pristine TiN(100), full inhibitor layer of 3-hexyne (bound by hexyne → C6H9* + ½ H2), 1.78 nm² cell, 2.8 molecules per nm² by r2SCAN+rVV10 (remark: this method missed its lab check on layers' densities and losses; its electronic state is in doubt) => mean reaction energy per molecule -0.89 eV, reaction energy for refilling the vacancy left by the most weakly bound molecule -0.57 eV